Computed values

## Al<sub>3</sub>Pd<sub>2</sub> (P-3m1), stoichiometric composition
r²SCAN + transition-state theory with r²SCAN vibrations results
remark: this method missed its lab check on diffusion in compounds; a lower path may exist
Arrhenius activation energy of the basal-plane mass-transport diffusion coefficient of Pd (not the tracer coefficient) at 300 °C: 2.81 eV
log10 of the mass-transport (not tracer) diffusion coefficient of Pd in cm²/s at 100 °C in the basal plane: -37.5
log10 of the mass-transport (not tracer) diffusion coefficient of Pd in cm²/s at 300 °C in the basal plane: -24.3
log10 of the mass-transport (not tracer) diffusion coefficient of Pd in cm²/s at 400 °C in the basal plane: -20.6
D<sub>0</sub>,⟂c(Pd), net-transport diffusion coefficient, not tracer: 2 cm²/s
ΔV* for Pd diffusion ⊥ c (net transport, not tracer): -0.18 atomic volumes

## Pd2Si (P-62m), 0.2 at.% excess Si
PBEsol + transition-state theory with r²SCAN vibrations results
remark: the same calculation in r2SCAN missed its lab check on diffusion in compounds; the crystal distorts easily, so it may depend on the cell; a lower path may exist
Arrhenius activation energy of the basal-plane mass-transport diffusion coefficient of Pd (not the tracer coefficient) at 300 °C: 1.45 eV